Simulation summary

Crystal  Space group  Case  Theory  Remark  Result
zinc-blende gallium arsenide  -  Ga<sub>As</sub>, total spin moment of 0 μB in the 0 charge state and 1 μB in the -1 charge state  DFT-r2SCAN  the spin is unsure; this method missed its lab check  acceptor level (1−/0) above E<sub>v</sub> 0.25 eV; acceptor level (1−/0) below E<sub>c</sub> 0.71 eV
2H-MoSe2  P63/mmc  Ni on Mo's site  DD-RSH-CAM  less sure for a partly filled d or f shell; this method missed its lab check  acceptor level (1−/0) above E<sub>v</sub> 0.47 eV; acceptor level (1−/0) below E<sub>c</sub> 0.92 eV; double acceptor level (2−/1−) above E<sub>v</sub> 1.08 eV; double acceptor level (2−/1−) below E<sub>c</sub> 0.31 eV
baddeleyite-type hafnium oxide  -  v<sub>O</sub>–Ca<sub>Hf</sub> pair, O site with Hf coordination number 3 and average bond distance 2.08 Å, supercell moment 1 μB for charge -1, 0 μB for charge -2, metastable atomic arrangement for charge -2  DFT-r2SCAN  this method missed its lab check  double acceptor level (2−/1−) above E<sub>v</sub> 4.22 eV; double acceptor level (2−/1−) below E<sub>c</sub> 0.37 eV
quartz (silica)  No. 154  Cu<sub>i</sub>–Hf<sub>Si</sub> pair, most stable configuration of each charge state  DFT-r2SCAN  not checked against measurements  double donor level (1+/2+) above E<sub>v</sub> 0.66 eV; dε(+2/+1)/dP, referenced to the VBM 67 meV/GPa; d[E<sub>C</sub> − ε(+2/+1)]/dP 26 meV/GPa
wurtzite GaN  P63mc  Li on Ga's site next to O on N's site, net spin 1 μB at charge 0 and 0 μB at charge -1  DFT-r2SCAN  this method missed its lab check  acceptor level (1−/0) above E<sub>v</sub> 0.29 eV; acceptor level (1−/0) below E<sub>c</sub> 2.07 eV
ordered Sc<sub>0.125</sub>Al<sub>0.875</sub>N  No. 8  P<sub>i</sub>, chemically ordered alloy  DFT-HSE06  a lower state may be missing; not converged with the cell's size; the host's gap may be too narrow; this method missed its lab check  acceptor level (1−/0) above E<sub>v</sub> 3.22 eV; acceptor level (1−/0) below E<sub>c</sub> 2.13 eV
diamond cubic silicon  -  Si<sub>i</sub>–Ge<sub>Si</sub> pair, spin state with total moment 1 μB for defect charge +1 and 0 μB for defect charge 0, metastable form of the defect at charge +1  DD-r2SCAN  it has rearranged away from the named sites; one charge is never the lowest (negative U)  donor level (0/1+) above E<sub>v</sub> 0.33 eV; donor level (0/1+) below E<sub>c</sub> 0.81 eV
cubic cadmium telluride  -  C<sub>Cd</sub>  G₀W₀@r2SCAN + r2SCAN+rVV10 relaxation energies  spin-orbit coupling matters here, and is left out; not converged with the cell's size; not checked against measurements  donor level (0/1+) above E<sub>v</sub> 0.73 eV
MgZn3Se4  P-43m  As on Mg's site, an ordered alloy  DFT-HSE06  the host's gap may be too narrow  double donor level (1+/2+) above E<sub>v</sub> 0.37 eV; double donor level (1+/2+) below E<sub>c</sub> 2.27 eV; donor level (0/1+) above E<sub>v</sub> 1.91 eV; donor level (0/1+) below E<sub>c</sub> 0.73 eV; acceptor level (1−/0) above E<sub>v</sub> 2.30 eV; acceptor level (1−/0) below E<sub>c</sub> 0.34 eV
α-arsenic telluride  -  Ag<sub>As</sub>, 4i site, CN = 6 (Te), mean d = 2.87 Å  G₀W₀@r2SCAN + r2SCAN+rVV10 relaxation energies  spin-orbit coupling matters here, and is left out; less sure for a partly filled d or f shell; not converged with the cell's size; not checked against measurements  double acceptor level (2−/1−) above E<sub>v</sub> 0.29 eV
zinc telluride  No. 216  Ge<sub>Zn</sub>, total spin moment of 0 μB in the +2 charge state and 1 μB in the +1 charge state  HISS  this method missed its lab check  double donor level (1+/2+) above E<sub>v</sub> 0.72 eV; double donor level (1+/2+) below E<sub>c</sub> 1.91 eV
HfZrO4  Pc  Sc on Hf's site next to a vacancy of O, on the O site with 2 Hf + 1 Zr neighbours at a mean 2.11 Å, net spin 1 μB at charge 0 and 0 μB at charge -1, in a metastable form at charge -1  DD-r2SCAN  -  acceptor level (1−/0) above E<sub>v</sub> 4.90 eV; acceptor level (1−/0) below E<sub>c</sub> 1.43 eV